First-principles data

amorphous SiO2 with 4.1 F per nm², C atom (bonded to 2 H, N and C; C-N 1.46 Å, C-C 1.52 Å; one of 7 alike) of intact adsorbed Hf(NEt2)4, coverage 0.69 per nm²
functional: r2SCAN ΔSCF on r2SCAN+rVV10 geometries
remark: not checked against measurements; one small patch, and a learned potential made the glass; the surface is metastable, as it has a lower form
core-level C 1s binding-energy shift (relative to C bonded to 2 H, N and C in gaseous Hf(NEt2)4, a mean over 8 such atoms): 0.47 eV
initial-state part of the C 1s shift (relative to C bonded to 2 H, N and C in gaseous Hf(NEt2)4, a mean over 8 such atoms): 1.01 eV
final-state (screening) part of the C 1s shift (relative to C bonded to 2 H, N and C in gaseous Hf(NEt2)4, a mean over 8 such atoms): -0.54 eV